Simulation summary

## ilmenite-type LiTaO3 [#148], neutral O interstitial (O_i), 40-atom cell
HSE06@PBE results
calculated largest energy gap near the Fermi level: 5.774 eV
calculated HOMO-LUMO energy gap ΔE_HL: 5.774 eV
experiment: undoped LiTaO3 (R3c): band gap = 4.7 eV